Simulation summary

Calculations on a Ni dopant on a Pd site in Ca4PdAg [P4/mcc] (1 in 4) with PBEsol yield an electronic density of states near the Fermi level (within about 0.4 eV) of 0.727 states/eV per atom.
With PBEsol, we obtain for a Bi dopant on a Ge site (4-fold site) in Sn2Ge3SiN8 [Imm2] (1 in 6) (remark: doubtful) a net spin magnetic moment per cell of 0.240 μ_B and a maximum spin magnetic moment on a single atom of 0.045 μ_B.
Calculations on a (101) film of PdAuAl4 (about 14 Å thick ({111} on the underlying cubic axes), with Sn for the outermost Al) with PBEsol yield a workfunction of 4.26 eV.
With HISS, we obtain for the (100) MnBiS2Br surface [C2/m] (18.7 Å film) (remark: not the ground state) a total magnetic moment per atom of 1.00 μB per atom.
Calculations on KLaTi2O6 [C2/m] with r2SCAN yield a lattice constant a of 11.40 Å, a b-axis length of 5.413 Å and a c lattice constant of 5.903 Å.
With PBEsol, we obtain for Bi substituting for Sn in MgGa2SnN4 [I-42m] (1 in 4) (remark: doubtful) a net spin magnetic moment per cell of 0.110 μ_B and a maximum spin magnetic moment on a single atom of 0.016 μ_B.
With LDA, we obtain for an Ag dopant on a Ta site in TaIrSi [Pnma] (25% Ag) an electronic density of states near the Fermi level (within about 0.4 eV) of 0.538 states/eV per atom.
With PBEsol, we obtain for Hf2ZrCoNi2Al3 [Amm2] an electronic density of states near the Fermi level (within about 0.4 eV) of 0.666 states/eV per atom, a Γ-point frequency of the computational cell's topmost phonon branch of 340.8 cm-1 and an alloy formation enthalpy from the P-62m parent compounds Zr3CoNi2Al3 and Hf3CoNi2Al3 of 0.092 meV/atom.
With r2SCAN+SOC, we obtain for the (001) surface of CaAuZn2 [Cmcm] (10.2 Å film) (remark: doubtful) an electronic density of states near the Fermi level (within about 0.2 eV) of 0.445 states/eV per atom.
With PBEsol, we obtain for TiV5 [C2/m] a lowest optical-branch frequency at the BZ center (negative for an imaginary mode) of 134.1 cm-1.
Calculations on HfIrSn [Pnma] with SCAN yield an electronic density of states near the Fermi level (within about 0.4 eV) of 0.435 states/eV per atom.
Calculations on the (11-20) surface of RuCu [P-6m2] (7.8 Å film) with r2SCAN yield a surface energy σ of 2.21 J/m².
Calculations on CsRh2As2 [I4/mmm] with SevenNet-l3i5 (machine-learned potential) yield an average volume per atom of 24.9 Å³/atom.
With r2SCAN, we obtain for the neutral Sn vacancy (site 3 of 5) in Ca3LaSn12 [P4/mmm] (32-atom cell, from the pure elements) a formation energy of 0.58 eV.
With r2SCAN, we obtain for a Li dopant on a Cu site (site 1 of 2) in NiCu6Zn [P4/mmm] (1 in 24) a lattice constant a of 5.082 Å, a c lattice constant of 3.567 Å, an average bond length at the dopant site (12 nearest neighbors) of 2.544 Å and a volumetric strain based on volume per atom of 0.104 %.
With MACE-MPA-0 (machine-learned potential), we obtain for a S dopant on a Br site in Li4CuNBr2 [Immm] (1 in 10) an energy of substitution of 0.22 eV.
Calculations on NiOsAl4B4 [P4/m] with PBEsol yield a formation enthalpy of -0.23 eV per atom.
With PBEsol, we obtain for Ga4Al2As3P3 [C2] an average volume per atom of 21.4 Å³/atom.
With LDA, we obtain for the (100) Ca2HfO4 surface [Pbam] (8.5 Å film) an electron affinity (EA) of 3.64 eV.
With HSE06, we obtain for Ti4ZnInO2 [P-6m2] an electronic density of states near the Fermi level (within about 0.4 eV) of 0.494 states/eV per atom.
Calculations on the neutral Cu vacancy (site 2 of 5) in NiCu15 [P-6m2] (48-atom cell, Cu-rich) with BEEF-vdW (remark: doubtful: it includes the strain energy of another functional's geometry) yield a formation energy of 0.77 eV.
Calculations on N substituting for O (4-fold site) in NaBa2Ta3O9 [P-3m1] (1 in 18) with LDA (remark: doubtful: it includes the strain energy of another functional's geometry) yield an energy of substitution of 2.44 eV.
With PET-OMat-S (machine-learned potential), we obtain for Ag8CuSn2 [C2/m] a G_VRH of 14.99 GPa, a modulus of elasticity (Hill average) of 42.36 GPa, a Γ-point frequency of the computational cell's topmost phonon branch of 142.9 cm-1, a Hill-averaged Poisson ratio of 0.413, a speed of sound (longitudinal, polycrystalline) of 3.251 km s⁻¹ and a polycrystalline shear wave velocity of 1.253 km s⁻¹.
Calculations on SnSi8C [R3m] with PET-MAD-S 1.6 (machine-learned potential) (remark: without LO-TO splitting) yield a highest phonon wavenumber at q = 0 (without LO–TO splitting) of 757 cm-1.
With HSE06, we obtain for a (110) film of Mn2FeGa (about 8 Å thick, with Sn for the outermost Ga) a total magnetic moment per atom of 2.49 μB per atom.
Calculations on the neutral Cs vacancy in Cs2TeCl4Br2 [I4/mmm] (36-atom cell) with MS-B86bl (remark: doubtful: the moment doesn't fit the electron count, so bands are partly filled on this k-mesh) yield a net spin magnetic moment per cell of 0.750 μ_B and a maximum spin magnetic moment on a single atom of 0.032 μ_B.
Calculations on a Sb dopant on a Te site (next to 3 Cd and 1 Mg) in MgCd3S3Te [Cm] (1 in 4) with HSE06 (remark: doubtful: a missing or small moment may come from starting with too little spin, or none) yield a calculated widest gap in the density of states around E_F of 0.527 eV, a calculated energy gap between occupied and unoccupied states of 0.000 eV, a net spin magnetic moment per cell of 0.000 μ_B and a maximum spin magnetic moment on a single atom of 0.000 μ_B.
Calculations on a N dopant on a S site (next to 4 Cd) in Cd4ZnS5 [I-4] (6.67% N) with BEEF-vdW (remark: doubtful: the moment doesn't fit the electron count, so bands are partly filled on this k-mesh) yield a net spin magnetic moment per cell of 0.777 μ_B and a maximum spin magnetic moment on a single atom of 0.208 μ_B.
Calculations on the (110) Hf2Nb2Zn surface [I4/mmm] (9.4 Å film) with r2SCAN yield a mean distance to the closest neighbouring atom of 2.806 Å, a distance between the top and bottom atomic planes of the slab of 7.188 Å and a shortest interatomic distance of 2.702 Å.
Measurements on undoped Zn2SiO4 (willemite, R-3) find a band gap of 5.4 eV. Calculations on a Se dopant on an O site (site 1 of 4) in Zn2SiO4-V [Imma] (1 in 16) with r2SCAN yield a calculated widest gap in the density of states around E_F of 1.890 eV and a calculated energy gap between occupied and unoccupied states of 1.890 eV.
With SevenNet-l3i5 (machine-learned potential), we obtain for Sr4Cu4SbAs3 [I4mm] a formation enthalpy of -0.69 eV per atom.
With PET-OMat-S (machine-learned potential), we obtain for the (100) VCoNi2Si5 surface [Imm2] (7.6 Å film) a surface energy σ of 1.64 J/m².